Computed values

formula	case	method	length of the new Si-C bond in the product [Å]	length of the new H-C bond in the product [Å]
otherwise hydrogen-terminated 4H-SiC(0001) surface with steps one bilayer high	reaction SiHCl3(g) → SiCl3* + H* (dissociative adsorption) at two neighbouring atoms of a step's edge (bare C and bare C), slab model with a 2.62 nm² lateral cell	r2SCAN+rVV10	1.91	1.10